Simulation summary

At the r2SCAN+rVV10 level, the etch step *GaCl + Cl2(g) → *GaCl-Cl + Cl (on 1 N) (Cl2 splitting its Cl-Cl bond; once the site has reacted with 1 Cl2) on clean GaN(10-10) (simulation cell with a 0.99 nm² cross-section parallel to the surface) (remark: the saddle covers only a later part of the step) shows an interatomic Ga-Cl distance in the activated complex (bond made by the reaction) of 2.50 angstrom, a Cl-Cl distance at the transition state, a bond that the reaction breaks of 3.47 angstrom and a ν_imag of the transition state (lower bound) of 51 cm-1.